First-principles data

Within r2SCAN+D3(BJ), a sheet of Al2Se5 (C2/m) (1 layer) is found to have a harmonic average of the effective mass of holes over crystal directions of 1.647 mₑ.
Within PBEsol, B₈P₂As₂BiSb₃ (Pm) is found to have a harmonic average of the effective mass of holes over crystal directions of 0.244 mₑ and an energy relative to the composition-weighted average of B₄PAsSb₂ and B₄PAsBi₂ in their R3m forms of 1.087 meV per atom.
Within PBEsol, Bi₃SbS₆ (Cmc2₁) is found to have a harmonic average of the effective mass of holes over crystal directions of 0.808 mₑ.
Within SCAN, TaLaSr₂O₆ (C2/m) is found to have a harmonic average of the effective mass of holes over crystal directions of 3.304 mₑ.
AlGa3S2Se4 (P1) was studied in r2SCAN, where its harmonic average of the effective mass of holes over crystal directions equals 1.151 mₑ, its isotropic shear modulus μ (Hill approximation) equals 22.86 GPa, its isotropic Young's modulus in the Voigt–Reuss–Hill (VRH) scheme equals 55.99 GPa, its energy relative to the composition-weighted average of Ga₂SSe₂ and Al₂SSe₂ in their Imm2 forms equals 1.863 meV per atom, its Poisson's ratio (Hill) equals 0.224 and its longitudinal wave velocity of the polycrystalline aggregate equals 3.908 km/s.
NaLiMnI4 (I-4) was studied in HSE06, where its harmonic average of the effective mass of holes over crystal directions equals 1.102 mₑ, its isotropic shear modulus μ (Hill approximation) equals 2.54 GPa, its isotropic Young's modulus in the Voigt–Reuss–Hill (VRH) scheme equals 6.77 GPa, its stiffness matrix element C11 equals 9.06 GPa, its stiffness matrix element C12 equals 4.54 GPa and its stiffness matrix element C13 equals 6.01 GPa.
Ca₅Ba₄Se₃Te₆ (C2) was studied in r2SCAN+D4, where its harmonic average of the effective mass of holes over crystal directions equals 0.438 mₑ.
Within r2SCAN, Ag₂BeSiTe₃Se (P1) is found to have a harmonic average of the effective mass of holes over crystal directions of 0.275 mₑ, a 50th-percentile optical transition energy of 4.420 eV and an energy relative to the composition-weighted average of BeAg₂SiTe₄ and BeAg₂SiSe₄ in their I4̄ forms of 10.2 meV per atom.
A sheet of CdI2 (R-3m) (3 layers) was studied in r2SCAN+D3(BJ)-ATM, where its harmonic average of the effective mass of holes over crystal directions equals 0.713 mₑ.
ordered GaP₀.₈Sb₀.₂ (I4̄) was studied in LDA, where its harmonic average of the effective mass of holes over crystal directions equals 0.163 mₑ.
ordered Cs₀.₇₅K₀.₂₅NaSe₀.₅Te₀.₅ (I4mm) was studied in rev-vdW-DF2, where its harmonic average of the effective mass of holes over crystal directions equals 0.997 mₑ.
Within mTASK, ordered Mg₀.₅Hg₀.₅GaAlS₃Se (P1) (remark: doubtful) is found to have a harmonic average of the effective mass of holes over crystal directions of 0.670 mₑ.
LiFrPo (P4/nmm) was studied in PBEsol, where its harmonic average of the effective mass of holes over crystal directions equals 0.574 mₑ, its isotropic shear modulus μ (Hill approximation) equals 8.48 GPa, its isotropic Young's modulus in the Voigt–Reuss–Hill (VRH) scheme equals 21.48 GPa, its stiffness matrix element C11 equals 28.97 GPa and its stiffness matrix element C12 equals 7.70 GPa.
Within PBEsol, Ag2PbBr4 (C2/m) is found to have a harmonic average of the effective mass of holes over crystal directions of 1.637 mₑ.
Within r2SCAN, CsRbAg6Te2S2 (Cm) is found to have a harmonic average of the effective mass of holes over crystal directions of 0.589 mₑ, an isotropic shear modulus μ (Hill approximation) of 7.13 GPa, an isotropic Young's modulus in the Voigt–Reuss–Hill (VRH) scheme of 17.99 GPa, an energy relative to the composition-weighted average of CsRbAg₆Te₄ and CsRbAg₆S₄ in their C2/m forms of 5.403 meV per atom, a Poisson's ratio (Hill) of 0.261 and a longitudinal wave velocity of the polycrystalline aggregate of 2.142 km/s.
Within PBEsol, ordered Cd₀.₄Hg₀.₂Zn₀.₄S (Cm) is found to have a harmonic average of the effective mass of holes over crystal directions of 0.268 mₑ and an energy relative to the composition-weighted average of Hg₃Zn₂S₅ and Cd₃Zn₂S₅ in their Cm forms of 0.367 meV per atom.
Within r2SCAN+D3(BJ), a 2D slab of V₂MgCl₆ (C2/m) (layer count 2) (remark: not the ground state; doubtful) is found to have a harmonic average of the effective mass of holes over crystal directions of 4.420 mₑ.
Within vdW-DF3-opt2, ordered Mg₀.₅Cd₀.₅SnO₃ (R3) is found to have a harmonic average of the effective mass of holes over crystal directions of 2.226 mₑ and an energy relative to the composition-weighted average of CdSnO₃ and MgSnO₃ in their R3̄ forms of 5.899 meV per atom.
A 2D slab of AsSeCl (P3m1) (thickness 1 layer) was studied in rev-vdW-DF2, where its harmonic average of the effective mass of holes over crystal directions equals 0.799 mₑ.
Within rVV10, ZrSn3S7Se (Pm) (remark: doubtful) is found to have a harmonic average of the effective mass of holes over crystal directions of 0.500 mₑ.
A 2D slab of CoI₃ (C2/m) (thickness 1 layer) was studied in rVV10, where its harmonic average of the effective mass of holes over crystal directions equals 5.107 mₑ.
Nb₃TaBa₅O₁₅ (P3m1) was studied in PBEsol (remark: doubtful), where its harmonic average of the effective mass of holes over crystal directions equals 1.471 mₑ.
Within TPSS, a sheet of Sn4Ge4Se5Te3 (Pm) (2 layers) (remark: doubtful: the cells may differ in a second way, such as a distortion that only some of them made, so their differences needn't come from the stated change) is found to have a harmonic average of the effective mass of holes over crystal directions of 0.245 mₑ.
Al4In2N5As (P1) was studied in PBEsol (remark: doubtful), where its harmonic average of the effective mass of holes over crystal directions equals 0.730 mₑ.